Computed values

formula & system & method & remark & result \\
\hline
reaction of the OH⁻ anion with Si(OH)$_3$–OSiH$_3$ (model compound for SiO$_2$) that cleaves the Si–O linkage in water & plus 4 explicit H2O, etchant conc. 1 M, proceeding associatively & LC-ωPBE-D3(BJ)/SMD//B3LYP-D4 & this method missed its lab check; the change with temperature is unreliable & log10(k$_{Eyring}$/s⁻¹) per bond at 80 °C with 1 mol/L etchant 2.7 \\
aqueous cleavage of the Zn-O bond of Zn(OH)(H2O)2-OIn(OH)2(H2O) (a cluster model of an oxide of In, Ga, Zn or Sn, such as IGZO or ITO) by F⁻ & 3 extra explicit H2O, [etchant] = 1 M, incoming ligand coordinates to the metal first & r2SCAN-D4/SMD//B3LYP-D4 & this method missed its lab check; the change with temperature is unreliable; the metal has fewer neighbors than in many solids, so may react far more easily than its film; the metal may hold too few waters; ωB97M-V's barriers on metals are below measured ones; forms with a further bridge, which can be much lower, were left out & log10(k$_{Eyring}$/s⁻¹) per bond at 80 °C with 1 mol/L etchant 7.2 \\
aqueous-phase Si-H cleavage reaction between HF and the SiH(SiH$_3$)$_2$-H cluster representing silicon & plus 3 explicit H2O, etchant conc. 1 M, proceeding associatively & r2SCAN-D4/SMD//B3LYP-D4 & this method missed its lab check; the change with temperature is unreliable & log10(k$_{Eyring}$/s⁻¹) per bond at 80 °C with 1 mol/L etchant -0.4 \\
aqueous cleavage of the Zn-O bond of Zn(OH)(H2O)2-OZn(OH)(H2O)2 (a cluster model of an oxide of In, Ga, Zn or Sn, such as IGZO or ITO) by NH2OH (by its O) & 3 extra explicit H2O, [etchant] = 1 M, incoming ligand coordinates to the metal first & r2SCAN-D4/SMD//B3LYP-D4 & this method missed its lab check; the change with temperature is unreliable; the metal has fewer neighbors than in many solids, so may react far more easily than its film; the metal may hold too few waters; ωB97M-V's barriers on metals are below measured ones; forms with a further bridge, which can be much lower, were left out & log10(k$_{Eyring}$/s⁻¹) per bond at 80 °C with 1 mol/L etchant 7.3 \\
the aqueous cleavage of the Si-Si bond of SiH3-SiH3 (a cluster model of silicon) by HF with H3O⁺ & 3 further explicit waters, etchant at 1 mol/L, its parts already together, direct path with no adduct & ωB97M-V/C-PCM//B3LYP-D4 & this method missed its lab check; the change with temperature is unreliable & lg(k/s⁻¹) per bond from Eyring theory at 80 °C and c(preassociated etchant) = 1 mol/L -11.5 \\
the aqueous cleavage of the Hf-O bond of HfF3-OSi(OH)3 (a cluster model of a silicate of Hf) by H2O2 (keeping its O-O bond) & 3 further explicit waters, etchant at 1 mol/L, a path on which the metal first binds the new group & LC-ωPBE-D3(BJ)/SMD//B3LYP-D4 & this method missed its lab check; the change with temperature is unreliable; the metal has fewer neighbors than in many solids, so may react far more easily than its film; the metal may hold too few waters; ωB97M-V's barriers on metals are below measured ones; forms with a further bridge, which can be much lower, were left out & log10(k$_{Eyring}$/s⁻¹) per bond at 80 °C with 1 mol/L etchant 2.9 \\
Hf–O bond cleavage in Hf(OH)$_3$-OHf(OH)$_3$ (a cluster model of HfO$_2$) by NH$_3$ in aqueous solution & 3 extra explicit H2O, [etchant] = 1 M, incoming ligand coordinates to the metal first & ωB97M-V/C-PCM//B3LYP-D4 & this method missed its lab check; the change with temperature is unreliable; the metal has fewer neighbors than in many solids, so may react far more easily than its film; the metal may hold too few waters; ωB97M-V's barriers on metals are below measured ones; forms with a further bridge, which can be much lower, were left out & log10(k$_{Eyring}$/s⁻¹) per bond at 80 °C with 1 mol/L etchant 1.0 \\
cleavage of the Si–H bond in the Si(GeH$_3$)(OH)$_2$–H cluster model of SiGe by HF$_2$⁻ in aqueous solution & plus 3 explicit H2O, etchant conc. 1 M, proceeding associatively & LC-ωPBE-D3(BJ)/SMD//B3LYP-D4 & this method missed its lab check; the change with temperature is unreliable & log10(k$_{Eyring}$/s⁻¹) per bond at 80 °C with 1 mol/L etchant 2.1 \\
aqueous cleavage of the Si-O bond of Si(OH)-O at a corner of the cube Si8O12, whose other corners bear H (a cluster model of SiO2) by OH⁻ & plus 3 explicit H2O, etchant conc. 1 M, proceeding associatively & LC-ωPBE-D3(BJ)/SMD//B3LYP-D4 & this method missed its lab check; the change with temperature is unreliable & log10(k$_{Eyring}$/s⁻¹) per bond at 80 °C with 1 mol/L etchant 2.0 \\
ethylenediamine-assisted hydrolysis of the Si–O bond in the low-k organosilicate cluster model Si(CH$_3$)(OH)$_2$–OSiH$_3$ in aqueous solution & plus 3 explicit H2O, etchant conc. 1 M, proceeding associatively & r2SCAN-D4/SMD//B3LYP-D4 & this method missed its lab check; the change with temperature is unreliable & log10(k$_{Eyring}$/s⁻¹) per bond at 80 °C with 1 mol/L etchant 3.0 \\
the aqueous oxidation of the Si-H bond of Si(SiH3)(SnH3)(OH)-H (a cluster model of SiGeSn) by peracetic acid & 3 further explicit waters, etchant at 1 mol/L, multistep oxidation & ωB97M-V/C-PCM//B3LYP-D4 & this method missed its lab check; the change with temperature is unreliable & log10(k$_{Eyring}$/s⁻¹) per bond at 80 °C with 1 mol/L etchant -6.6 \\
aqueous-phase scission of the yttrium–oxygen bond in YCl$_2$(H$_2$O)-OY(OH)$_2$(H$_2$O) (a molecular model for Y$_2$O$_3$) by H$_2$O$_2$ (whose oxygen–oxygen bond stays intact) & 3 extra explicit H2O, [etchant] = 1 M, incoming ligand coordinates to the metal first & PBE0-D3(BJ)/SMD//B3LYP-D4 & this method missed its lab check; the change with temperature is unreliable; the metal has fewer neighbors than in many solids, so may react far more easily than its film; the metal may hold too few waters; ωB97M-V's barriers on metals are below measured ones; forms with a further bridge, which can be much lower, were left out & log10(k$_{Eyring}$/s⁻¹) per bond at 80 °C with 1 mol/L etchant 7.9 \\
the aqueous cleavage of the Si-N bond of Si(OH)3-NH2 (a cluster model of silicon nitride) by H3PO4 & 2 further explicit waters, etchant at 1 mol/L, associative path & r2SCAN-D4/SMD//B3LYP-D4 & this method missed its lab check; the change with temperature is unreliable; ωB97M-V's Si-N barriers are far below those from measured etch rates & log10(k$_{Eyring}$/s⁻¹) per bond at 80 °C with 1 mol/L etchant 8.9; log10(k$_{Eyring}$/s⁻¹) per bond at 160 °C with 1 mol/L etchant 9.8 \\
aqueous-phase hydrolysis of the Si-Ge linkage by water in the Si(GeH$_3$)(OH)$_2$-GeH$_3$ cluster representing SiGe & neat H₂O, associative path, 3 added explicit H₂O & LC-ωPBE-D3(BJ)/SMD//B3LYP-D4 & this method missed its lab check; the change with temperature is unreliable; ωB97M-V's barriers for Ge and SiGe are far above those from measured etch rates & log10 of the Eyring rate constant per bond (s⁻¹) in pure water at 80 °C -2.3; log10 of the Eyring rate constant per bond (s⁻¹) in pure water at 160 °C -1.2 \\
aqueous cleavage of the Ge-O bond of Ge(OH)3-OSiH3 (a cluster model of SiGe's oxide) by H2O2 (keeping its O-O bond) & plus 3 explicit H2O, etchant conc. 1 M, proceeding associatively & r2SCAN-D4/SMD//B3LYP-D4 & this method missed its lab check; the change with temperature is unreliable & log10(k$_{Eyring}$/s⁻¹) per bond at 80 °C with 1 mol/L etchant 3.1 \\
Si-N bond scission by aqueous NH$_3$ in Si(NHSiH$_3$)$_2$F-NHSiH$_3$ (a model cluster for Si3N4) & plus 3 explicit H2O, etchant conc. 1 M, proceeding associatively & ωB97M-V/C-PCM//B3LYP-D4 & this method missed its lab check; the change with temperature is unreliable; ωB97M-V's Si-N barriers are far below those from measured etch rates & log10(k$_{Eyring}$/s⁻¹) per bond at 80 °C with 1 mol/L etchant -0.6 \\